DFT results

an O vacancy with 2 N in place of 2 O beside it near the interface of amorphous HfO2 on amorphous InGa3Zn2O8, 0.2 Å into the amorphous HfO2 from interface 1 by r²SCAN (remark: one site in one model; a metastable level in HSE06; the glass itself may hold the carrier; the same calculation in HSE06 missed its lab check) -> +1/0 CTL referenced to the VBM of amorphous InGa3Zn2O8 1.04 eV
interstitial H near the interface of amorphous Al2O3 on amorphous InGa3Zn2O8, 1.4 Å into the amorphous InGa3Zn2O8 from interface 2, bonded to 1 O at charge +1, bonded to 2 Ga at charge -1 by r²SCAN (remark: one site in one model; one charge is only metastable; the glass itself may hold the carrier; the same calculation in HSE06 missed its lab check) -> +1/-1 CTL referenced to the VBM of amorphous InGa3Zn2O8 2.69 eV